## clean Ta(110), surface Ta atom (bonded to 2 H and 10 Ta, and to Si of the adsorbate; 0.1 Å above the adsorbate-free surface's top heavy atom) beside reacted SiH4 (split into SiH (on Ta) and 3 × H (on Ta)), surface coverage 0.81 nm⁻²
RPBE ΔSCF on r2SCAN+rVV10 geometries results
remark: its lab check passed, but had no case like this; other products may be lower
core-level Ta 4f7/2 binding energy (from the Fermi level, calibrated to one measured line): 22.29 eV
core-level Ta 4f7/2 binding-energy shift (relative to the substrate's own line): 0.73 eV

## bare cubic TaN(100), distorted, surface Ta atom (bonded to 5 N and H; 0.7 Å below the adsorbate-free surface's top heavy atom) beside intact adsorbed Ta(NMe2)5, coverage 0.65 per nm²
RPBE ΔSCF on r2SCAN+rVV10 geometries results
remark: its lab check passed, but had no case like this; the thin slab distorts; the surface is metastable, as it has a lower form; partly dissociated, with a bond stretched by over 18%; the slab is probably too thin, so it may be 0.4 eV off; its calibration, in a metal, may not carry over
core-level Ta 4f7/2 binding energy (from the Fermi level, calibrated to one measured line): 23.79 eV